{"formula": "Sn3SeTe2", "sg": "P-3m1", "case": "on the lattice of Pb3SeTe2", "xc": "DFT (r2SCAN)", "mean distance to the nearest neighbour [Å]": 3.186, "mean distance from the Sn site to its 6 nearest neighbours [Å]": 3.209}